| compound | symmetry | case | method | VBM depth below vacuum [eV] |
|---|---|---|---|---|
| BaLa2ZnO5 | I4/mcm, tetragonal | (102) facet, La-terminated, with O beneath, from the bulk band edges | HSE06 | 4.75 |
| Na4SnO4 | P-1 | (010) surface, ending in O over O and 2 Na, from the bulk band edges | HSE06 | 7.30 |
| AgB4O6F | C2, monoclinic | (001) facet, F-terminated, with B beneath, from the bulk band edges | r2SCAN | 7.61 |
| Cu2MgSnTe4 | I-4, tetragonal | (103) facet, Te-terminated, with Mg beneath, from the bulk band edges | r2SCAN+rVV10 | 4.73 |
| thiospinel CoRh2S4 | Fd-3m | (110) surface, ending in S over Rh, from the bulk band edges | HSE06 | 6.05 |
| SrGa2As2 | P2/m, monoclinic | (210) facet, Ga-terminated, with 2 Ga beneath, from the bulk band edges | HSE06 | 3.54 |
| Ba2Al6O11 | Pnnm, orthorhombic | (010) facet, Ba-terminated, with 2 O beneath, from the bulk band edges | r2SCAN | 3.95 |
| Ga4SnSb2Se | I-42m, tetragonal | (101) facet, terminated by a half-occupied layer of Se, with Ga beneath, from the bulk band edges | r2SCAN+rVV10 | 4.89 |
| K2Zn(NH2)4 | P-1 | (001) surface, ending in H over H, from the bulk band edges | HSE06 | 4.82 |
| Ag3Sn2Ge3P6 | I-43m, cubic | (110) facet, terminated by a half-occupied layer of Ag, with Ge2P3 beneath, from the bulk band edges | HSE06 | 5.10 |
| double perovskite Ca2CrTaO6 | - | (10-1) facet, terminated by 2 O, with O beneath, from the bulk band edges | r2SCAN+U | 5.48 |
| Sr2NiTeO6 | Fm-3m, cubic | (110) facet, terminated by 2 O, with Sr2NiTeO2 beneath, from the bulk band edges | HSE06 | 7.37 |
| ZrF4 | P21/c | (010) surface, ending in 2 F over ZrF, from the bulk band edges | r2SCAN | 11.24 |
| tetragonal TiSnO3 | - | (110) facet, terminated by a half-occupied layer of O, with TiSnO beneath, from the bulk band edges | r2SCAN | 5.57 |
| Ca2ZrTiGe2O10 | P-1, triclinic | (10-1) facet, Ca-terminated, with O beneath, from the bulk band edges | HSE06 | 7.31 |
| BaZnP2O7 | P-1, triclinic | (001) facet, BaO-terminated, with 2 O beneath, from the bulk band edges | r2SCAN | 6.18 |